DFT results

Compound  Symmetry  System  Method  Remark  ²⁷Al Fermi contact coupling A_iso [MHz]  ²⁷Al dipolar hyperfine coupling b (A_∥ = a_iso + 2b) [MHz]
wurtzite AlN  P63mc, No. 186  Sc–C complex (ScAl–CN), charge 0, spin 1/2, about C3v symmetry, nucleus: Al with 4 N at 1.88 to 1.89 Å, 4.24 Å from the atom with the most spin, mean of 6 alike  PBEsol on HSE06 geometries  the isotropic part lacks core polarization  0.85  0.60
alpha-Al2O3  -  Na substituting for Al (NaAl), charge +1, spin 3/2, about C3 symmetry, nucleus: Al with 6 O at 1.81 to 2.03 Å, 1.88 Å from the atom with the most spin, mean of 3 alike  DD-PBE0 on HSE06 geometries  the ground state is unsure; the isotropic part lacks core polarization  -9.95  0.40